First-principles data

When V_{W}^0 (site 1 of 3) in Ta-W-Al compound TaW6Al in P4/mmm (periodic cell with 32 atoms) is calculated with DFT-PBEsol, the density of states within about 0.4 eV of the Fermi level is 0.710 states/eV per atom.

We ran DFT (r2SCAN) on Hf2AsP in R-3m and found that its density of states within about 0.4 eV of the Fermi level is 0.391 states/eV per atom.

When Sn_{Sb} in InGa3N2Sb2 in C2 (with 12.5% tin) is calculated with DFT-PBEsol, the density of states within about 0.4 eV of the Fermi level is 0.193 states/eV per atom.

We ran DFT-PBEsol on Sr_{Ba} (site 2 of 2) in barium iron aluminum oxide Ba3Fe2AlO9 in P-3m1 (1/9 substitution) and found that its density of states within about 0.4 eV of the Fermi level is 0.269 states/eV per atom, its spin polarisation near the Fermi level is 6.01 %, its net spin moment of the cell is 20.59 μB and its largest spin moment on one atom is 2.681 μB.

We ran DFT (r2SCAN) on Ge_{Si} in yttrium ruthenium iron silicide Y2RuFeSi2 in P-4m2 (1/8 substitution) and found that its density of states within about 0.4 eV of the Fermi level is 0.702 states/eV per atom.

When V_{Sc}^0 (13-fold site) in Sc-Ni-Sn compound Sc2Ni3Sn2 in R3m (periodic cell with 28 atoms) is calculated with hybrid DFT (HSE06), the density of states within about 0.4 eV of the Fermi level is 0.543 states/eV per atom.

When AuCu I is calculated with DFT (r2SCAN), the density of states within about 0.4 eV of the Fermi level is 0.291 states/eV per atom.

We ran DFT-PBEsol on a neutral C interstitial in Nb3TiC2Ge2 in P3m1 (32-atom cell) and found that its density of states within about 0.4 eV of the Fermi level is 0.429 states/eV per atom.

We ran MS-B86bl on Mg_{i}^0 in magnesium nickel silicide MgNiSi in P4/nmm (periodic cell with 48 atoms) (remark: doubtful: a label or description may not fit the structure that was computed) and found that its density of states within about 0.4 eV of the Fermi level is 0.473 states/eV per atom.

We ran DFT (LDA) on P_{S} in Y5Se5S2 in C2/m (1/6 substitution) and found that its density of states within about 0.4 eV of the Fermi level is 0.150 states/eV per atom.

When the Ba-Au-Ga compound BaAuGa in P2_13 is calculated with DFT-PBEsol, the density of states within about 0.4 eV of the Fermi level is 0.408 states/eV per atom, the shear modulus (Hill average) is 15.97 GPa, the Young's modulus (Hill average) is 43.50 GPa, the elastic constant C11 is 67.77 GPa, the elastic constant C12 is 44.73 GPa and the elastic constant C44 is 19.88 GPa.

We ran DFT (r2SCAN) on Gd_{Hf} in hafnium disilicide in C2/c (1/10 substitution) and found that its density of states within about 0.4 eV of the Fermi level is 0.213 states/eV per atom, its spin polarisation near the Fermi level is -1.81 %, its net spin moment of the cell is 7.024 μB and its largest spin moment on one atom is 7.065 μB.

When Ag_{Zn} (next to 4 Mn and 8 Zn) in Mn-Au-Zn compound MnAuZn6 in P4/mmm (with 8.33% silver) is calculated with DFT-PBEsol, the density of states within about 0.4 eV of the Fermi level is 0.344 states/eV per atom, the spin polarisation near the Fermi level is -23.23 %, the net spin moment of the cell is 6.266 μB and the largest spin moment on one atom is 3.167 μB.

We ran r²SCAN+SOC on Zn_{Sc} in Y-Sc-Pd compound YScPd in P31m (1/9 substitution) and found that its density of states within about 0.4 eV of the Fermi level is 0.937 states/eV per atom.

When the copper nickel antimonide Cu5NiSb2 in I4/mmm is calculated with DFT (r2SCAN), the density of states within about 0.4 eV of the Fermi level is 0.363 states/eV per atom and the energy of mixing from Ni3Sb and Cu3Sb in the Pm-3m structure is 2.391 meV/atom.

When V_{In}^0 in Au-Ag-In compound Au3Ag2In in P-6m2 (periodic cell with 24 atoms) is calculated with PBEsol+D3(BJ) (remark: doubtful), the density of states within about 0.4 eV of the Fermi level is 0.345 states/eV per atom.

We ran hybrid DFT (HSE06) on Sr_{Eu} in europium lanthanum iodide EuLaI4 in C2/c (1/4 substitution) (remark: doubtful) and found that its density of states within about 0.4 eV of the Fermi level is 0.116 states/eV per atom.

We ran r²SCAN+SOC on V_{N}^0 (site 2 of 3) in Hf2Mo4CN5 in C2 (periodic cell with 36 atoms) and found that its density of states within about 0.4 eV of the Fermi level is 0.376 states/eV per atom.

We ran DFT-PBEsol on In_{Mo} in tantalum molybdenum nitride TaMoN in P4/nmm (1/8 substitution) and found that its density of states within about 0.4 eV of the Fermi level is 0.344 states/eV per atom.

We ran AM05 on Ga5N3Se3 in Pmm2 and found that its density of states within about 0.4 eV of the Fermi level is 0.070 states/eV per atom.

When the Mg-Zr-Ir compound Mg2ZrIr3 in P2/m is calculated with hybrid DFT (HSE06), the density of states within about 0.4 eV of the Fermi level is 0.242 states/eV per atom.

We ran SOGGA on Ga substituting for Ge (site 3 of 7) in Ge7C in Pm (1 in 28) and found that its density of states within about 0.4 eV of the Fermi level is 0.136 states/eV per atom.

We ran hybrid DFT (HSE06) on V_{F}^0 (site 2 of 3) in francium silver fluoride FrAgF5 in C2/m (periodic cell with 28 atoms) (remark: doubtful) and found that its density of states within about 0.4 eV of the Fermi level is 0.136 states/eV per atom.

When the Rh-Pt-In-Sn compound Rh2Pt4In3Sn5 in Pm is calculated with hybrid DFT (HSE06), the density of states within about 0.4 eV of the Fermi level is 0.299 states/eV per atom and the energy of mixing from RhPt2Sn4 and RhPt2In4 in the R-3m structure is -28.61 meV/atom.

We ran HSEsol on the niobium germanide Nb2Ge in I4/mcm and found that its density of states within about 0.4 eV of the Fermi level is 0.519 states/eV per atom.

We ran DFT (r2SCAN) on Ti3Ag3Au in Cmcm and found that its density of states within about 0.4 eV of the Fermi level is 0.552 states/eV per atom.

When the Pd-Ag-Cu compound Pd12Ag3Cu in P4/mmm is calculated with r²SCAN+SOC, the density of states within about 0.4 eV of the Fermi level is 0.915 states/eV per atom.

When Si_{Ge} in strontium platinum germanide SrPt4Ge12 in Im-3 (with 4.17% silicon) is calculated with MS0, the density of states within about 0.4 eV of the Fermi level is 0.471 states/eV per atom.

When Nb3S4 in P63/m is calculated with optB88-vdW, the density of states within about 0.4 eV of the Fermi level is 0.448 states/eV per atom.

We ran rMGGAC on the niobium molybdenum selenide NbMoSe4 in Cm and found that its density of states within about 0.4 eV of the Fermi level is 0.384 states/eV per atom.

We ran hybrid DFT (HSE06) on the calcium palladium arsenide CaPd6As4 in P-6m2 and found that its density of states within about 0.4 eV of the Fermi level is 0.398 states/eV per atom.

When S_{P} in strontium iron phosphide SrFe2P4 in I4/mmm (1/16 substitution) is calculated with hybrid DFT (HSE06), the density of states within about 0.4 eV of the Fermi level is 0.365 states/eV per atom.